CsVF3 (#194), double counting: following, kelvin: 600 by PBEsol+DMFT at 600 K, paramagnetic → calculated paramagnetic-phase band gap from dynamical mean-field theory 3.9 eV, maximum persistent local moment μ_loc (one Cartesian component, paramagnetic DMFT) 2.9 μ_B, maximum DMFT instantaneous local moment √⟨m_z²⟩ 2.98 μ_B
CoO (#194) by a study of an altermagnet's splitting in HSE06 (with r2SCAN+U+rVV10's k-mesh correction) → mean AM spin splitting at the HSE06 level 0.068 eV
Li2BeSiO4 (#121) by r2SCANh → formation energy -2.77 eV atom⁻¹
Zr2Ti3Sb4Te (#164) by r2SCAN meta-GGA → V/N 23.3 Å^3/atom
Ba3CuCoVO8 (Cm) by r2SCAN+U → V/N 15.3 Å^3/atom
CrCN2F (#62) by a learned potential, which relaxed it where DFT didn't → volume after relaxation with a machine-learning potential only 10.54 Å^3/atom, formation energy after relaxation with a machine-learned potential only -0.811 eV atom⁻¹, ML-predicted energy above hull at the ML-relaxed geometry 132 meV atom⁻¹
Ni3Si(BO3)2(CO3)2 (R-3) by r2SCAN meta-GGA (remark: the magnetic order is undecided) → magnetization M 0.10 μB per atom
La2Hf2N7 (C2/m) by r2SCAN meta-GGA → crystallographic density D_x 7.57 g/cm³, energy relative to competing phases 312 meV atom⁻¹, energy of cohesion 6.02 eV atom⁻¹, electronic DOS g(E_F) 0.27 per eV per atom
LiSb(BF4)F3 (#31) by DFT (PBE) → formation energy -2.68 eV atom⁻¹
cubic SrTiO3, no spin by DFT (PBE) → calculated E_g 1.84 eV; vs experimental value: SrTiO3 (Pm-3m): band gap 3.2 eV (298 K)
Cu3Au-type Mn3Ge by DFT-LDA → noncollinear stabilization energy relative to the most stable collinear configuration 43.5 meV per magnetic atom, energy gain of noncollinear order at fixed geometry 43.5 meV per magnetic atom, E(lowest coplanar or collinear) − E(noncoplanar) 0.0 meV per magnetic atom, E(trial's own order) − E(lowest order found, collinear or not) 54.3 meV per magnetic atom, E_FM − E_min (minimum over collinear and non-collinear orders) 121 meV per magnetic atom
NiMo3Te4 (#2) by DFT (PBE) → magnetization M 0.00 μB per atom
Li2CoS2 (#8) by r2SCAN meta-GGA → formation energy -1.01 eV atom⁻¹
Na2W4O13 (#2) by r2SCAN+rVV10 → crystallographic density D_x 6.40 g/cm³, energy relative to competing phases -4 meV atom⁻¹, energy of cohesion 6.18 eV atom⁻¹
RbSbF6 (#80) by DFT (PBE) → formation energy -2.50 eV atom⁻¹
GdRu2Ge2 (#139) by r2SCAN meta-GGA → V/N 17.8 Å^3/atom